Computed values

1. bare amorphous InGaZnO4, surface Zn atom (bonded to 3 O, and to N of the adsorbate; 1.2 Å below the adsorbate-free surface's top heavy atom) beside reacted Ti(NMe2)4 (split into C6H18N3Ti (on O and Zn) and C2H6N (on Ga)), coverage 0.86 per nm²: r2SCAN ΔSCF on r2SCAN+rVV10 geometries (remark: its lab check passed, but had no case like this; one small patch, and a learned potential made the glass; its calibration, in a metal, may not carry over; other products may be lower) Zn 2p3/2 binding energy (referenced to the vacuum level of the adsorbate-free surface, calibrated to one measured line) 1027.46 eV
2. hydroxylated wurtzite ZnO(0001), with 5.6 bridging OH per nm², surface Zn atom (bonded to 3 O, and to Br of the adsorbate; 1.4 Å below the adsorbate-free surface's top heavy atom; one of 2 alike) beside reacted HBr (split into Br (on Zn) and H (on O)), coverage 0.92 per nm²: HSE06 ΔSCF on r2SCAN+rVV10 geometries (remark: its lab check passed, but had no case like this; the slab has an unscreened polarization field; the slab's own field lowers the top's lines by roughly 0.2 eV against the substrate's; its calibration, in a metal, may not carry over; other products may be lower) Zn 2p3/2 binding energy (referenced to the vacuum level of the adsorbate-free surface, calibrated to one measured line) 1024.62 eV